Simulation summary

* Cu self-diffusion along the Σ3 (111)[1-10] symmetric tilt grain boundary in fcc Cu: PBEsol (remark: the same calculation in r2SCAN missed its lab check) formation energy of the Cu vacancy 1.27 eV, formation energy of the Cu self-interstitial 3.58 eV